Formula & Space group & System & Method & Remark & Result \\
\hline
Ta2NbMoCo8 & P3m1 & -1.6% uniaxial strain along [0001] & PET-OMat-S (machine-learned potential) & - & energy relative to the unstrained structure 2.781 meV atom⁻¹; σ (uniaxial, tension positive) -4.553 GPa \\
tetragonal AlCo2Ti & P4/mmm & uniaxial strain ε = -3% along [001] & EAM (force field) & doubtful: it relaxed to a cell whose proportions differ from the given one's by over 8% & energy relative to the unstrained structure 2.284 meV atom⁻¹; σ (uniaxial, tension positive) -1.954 GPa \\
hexagonal CuHf5Sn3 & P63/mcm & (0001) plane strained biaxially by +1% & SevenNet-0 (machine-learned potential) & - & energy relative to the unstrained structure 2.408 meV atom⁻¹; average in-plane stress (tensile positive) 1.846 GPa \\
cubic perovskite barium titanium oxide & - & uniaxial ε_[001] = +2%, ε⊥ = 0 & rigid-ion Morse (force field) & - & energy relative to the unstrained structure 3.404 meV atom⁻¹; σ (uniaxial, tension positive) 4.121 GPa \\
KLuS2 & R-3m & +3% biaxial strain in the (10-10) plane & DFT-PBEsol & - & energy relative to the unstrained structure 12.82 meV atom⁻¹; average in-plane stress (tensile positive) 2.727 GPa \\
NaFeO2 & C2/m & -1.5% biaxial strain in the (001) plane & PET-OMat-S (machine-learned potential) & - & energy relative to the unstrained structure 4.858 meV atom⁻¹; average in-plane stress (tensile positive) -4.851 GPa \\
trigonal HfN3Ti2 & P-3m1 & uniaxial strain ε = -1.5% along [0001] & PET-OMat-S (machine-learned potential) & - & energy relative to the unstrained structure 2.348 meV atom⁻¹; σ (uniaxial, tension positive) -4.902 GPa \\
tetragonal AgIn3 & I4/mmm & (001) plane strained biaxially by -1% & MACE-MPA-0 (machine-learned potential) & - & energy relative to the unstrained structure 0.604 meV atom⁻¹; average in-plane stress (tensile positive) -0.399 GPa \\
CdMg3O4 & Cm & +3.6% shear strain between [010] and [001] & WC & - & energy relative to the unstrained structure 1.699 meV atom⁻¹; shear stress 1.149 GPa \\
orthorhombic CdPb3SeTe3 & Pmmm & uniaxial strain ε = -2.4% along [010] & PET-OMat-S (machine-learned potential) & - & energy relative to the unstrained structure 5.428 meV atom⁻¹; σ (uniaxial, tension positive) -2.361 GPa \\
hexagonal BiCu6Ga & P-6m2 & (0001) plane strained biaxially by +0.5% & PET-OMat-S (machine-learned potential) & - & energy relative to the unstrained structure 0.202 meV atom⁻¹; average in-plane stress (tensile positive) 0.459 GPa \\
orthorhombic ordered Mg0.25Zn0.75O & Pmm2 & uniaxial ε_[100] = +1.6%, ε⊥ = 0 & DFT-PBEsol & - & energy relative to the unstrained structure 2.031 meV atom⁻¹; σ (uniaxial, tension positive) 3.266 GPa \\